When Hf3Zr3N4O6 [Cm] is calculated with MACE-MPA-0 (machine-learned potential), the bulk modulus B is 174 GPa.
When KNaLi6Pb2O8 [P1] is calculated with PBEsol, the bulk modulus B is 63 GPa.
We ran r²SCAN on PbGeC2 [P3m1] and found that its bulk modulus B is 131 GPa.
We ran PBEsol on CoNiSe4 [P2/m] and found that its bulk modulus B is 119 GPa.
When InGaSe2 [P6_3mc] is calculated with PBE+D3(BJ), the bulk modulus B is 29 GPa.
We ran SevenNet-l3i5 (machine-learned potential) on In4AlGaAs6 [Cm] and found that its bulk modulus B is 54 GPa.
We ran r²SCAN+rVV10 on LaYO2I2 [Imma] and found that its bulk modulus B is 34 GPa.
When SrCaSbI [P4/mmm] is calculated with PET-MAD-S 1.6+D3(BJ) (machine-learned potential), the bulk modulus B is 35 GPa.
We ran PET-OMat-S (machine-learned potential) on CoAl7 [P2/m] and found that its bulk modulus B is 92 GPa.
When Li2TaNbO6 [R-3] is calculated with SevenNet-0 (machine-learned potential), the bulk modulus B is 126 GPa.
When Be2Br3Cl [Cm] is calculated with PBE+D3(BJ), the bulk modulus B is 10 GPa.
When GaAlPSb [R3m] is calculated with PET-OMat-S (machine-learned potential), the bulk modulus B is 56 GPa.